At the HSE06 hybrid DFT level, Sb on Zn's site in MgZn7Se8 (space group F-43m) (an ordered alloy, on the 4b site with 4 Se neighbours at a mean 2.47 Å) shows a shortest Sb–Se bond length, q = +2 of 2.65 angstrom, a Sb displacement from the ideal lattice site, charge state +2 of 0.00 angstrom, a shortest Sb–Se bond length, q = +1 of 2.69 angstrom, a Sb displacement from the ideal lattice site, charge state +1 of 0.14 angstrom, a shortest Sb–Se bond length, q = 0 of 2.72 angstrom and a Sb displacement from the ideal lattice site, charge state 0 of 0.79 angstrom.